Simulation summary

harmonic transition-state theory on rev-vdW-DF2 gives splitting of Mo(CH2CHCH2)(CO)* into co-products Mo(CH2CHCH2)* and CO* on the (321) face of molybdenum (remark: this method missed its lab check on barriers; the saddle has no imaginary mode on a rigid slab) a log10 of the forward rate coefficient in s⁻¹ at 200 °C of 4.1, a log10 of the forward rate coefficient in s⁻¹ at 300 °C of 5.6, a log10 of the forward rate coefficient in s⁻¹ at 400 °C of 6.7 and a log₁₀(k_−1/s⁻¹), reverse step, per site with θ = 1 for each reacting adsorbate, T = 300 °C of 8.5.
harmonic transition-state theory on r²SCAN+rVV10//rev-vdW-DF2 gives splitting of CH2CO* into co-products CH2* and CO* on the (211) face of iridium (remark: the same calculation in rev-vdW-DF2 missed its lab check on barriers; the saddle is mainly another motion than the bond's breaking) a log10 of the forward rate coefficient in s⁻¹ at 200 °C of 12.6, a log10 of the forward rate coefficient in s⁻¹ at 300 °C of 12.6, a log10 of the forward rate coefficient in s⁻¹ at 400 °C of 12.6, a log₁₀(k_−1/s⁻¹), reverse step, per site with θ = 1 for each reacting adsorbate, T = 300 °C of -0.7 and a log10 of the reactive sticking coefficient at 300 °C of 0.0.
harmonic transition-state theory on r²SCAN+rVV10//rev-vdW-DF2 predicts that the reaction Rh(EtCp)(cod)* → Rh(cod)* + (EtCp)* on Rh(111) (cod: 1,5-cyclooctadiene) (remark: the same calculation in rev-vdW-DF2 missed its lab check on barriers; the path may rise further; only an estimate, as no saddle converged; the slab's lower magnetic state isn't used) has a log10 of the forward rate coefficient in s⁻¹ at 200 °C of 5.7, a log10 of the forward rate coefficient in s⁻¹ at 300 °C of 6.9, a log10 of the forward rate coefficient in s⁻¹ at 400 °C of 7.7, a log₁₀(k_−1/s⁻¹), reverse step, per site with θ = 1 for each reacting adsorbate, T = 300 °C of -13.4 and a log10 of the reactive sticking coefficient at 300 °C of 0.0.
harmonic transition-state theory on r²SCAN+rVV10//rev-vdW-DF2 gives dissociation of adsorbed SiI2N(CH3)2 into SiIN(CH3)2* and I* on Si-terminated NbSi2(10-12) (remark: the same calculation in rev-vdW-DF2 missed its lab check on barriers) a log10 of the forward rate coefficient in s⁻¹ at 200 °C of 9.1, a log10 of the forward rate coefficient in s⁻¹ at 300 °C of 9.7, a log10 of the forward rate coefficient in s⁻¹ at 400 °C of 10.1 and a log₁₀(k_−1/s⁻¹), reverse step, per site with θ = 1 for each reacting adsorbate, T = 300 °C of 2.3.
harmonic transition-state theory on r²SCAN+rVV10//rev-vdW-DF2 predicts that the reaction cyclo[C(CH(CH3)2)CHCC(CH3)(O)CHCH]* + O* → cyclo[C(CH(CH2)(CH3))CHCC(CH3)(O)CHCH]* + OH* on Ru(10-15) (remark: the same calculation in rev-vdW-DF2 missed its lab check on barriers) has a log10 of the forward reaction rate per site in s⁻¹ at unit coverages and 200 °C of -1.2, a log10 of the forward reaction rate per site in s⁻¹ at unit coverages and 300 °C of 1.2, a log10 of the forward reaction rate per site in s⁻¹ at unit coverages and 400 °C of 2.8 and a log₁₀(k_−1/s⁻¹), reverse step, per site with θ = 1 for each reacting adsorbate, T = 300 °C of 0.8.
harmonic transition-state theory on optB88-vdW//rev-vdW-DF2 predicts that the reaction COH* → CO* + H* on Al/Sc-terminated Al3Sc(111) (remark: the same calculation in rev-vdW-DF2 missed its lab check on barriers) has a log10 of the forward rate coefficient in s⁻¹ at 200 °C of 8.5, a log10 of the forward rate coefficient in s⁻¹ at 300 °C of 9.3, a log10 of the forward rate coefficient in s⁻¹ at 400 °C of 9.9 and a log₁₀(k_−1/s⁻¹), reverse step, per site with θ = 1 for each reacting adsorbate, T = 300 °C of -2.1.
harmonic transition-state theory on r²SCAN+rVV10//rev-vdW-DF2 predicts that the formation of Cl* and Si* from SiCl* on a NiSi(111) slab whose termination exposes both Ni and Si atoms (remark: the same calculation in rev-vdW-DF2 missed its lab check on barriers) has a log10 of the forward rate coefficient in s⁻¹ at 200 °C of 5.6, a log10 of the forward rate coefficient in s⁻¹ at 300 °C of 6.8, a log10 of the forward rate coefficient in s⁻¹ at 400 °C of 7.6 and a log₁₀(k_−1/s⁻¹), reverse step, per site with θ = 1 for each reacting adsorbate, T = 300 °C of 2.9.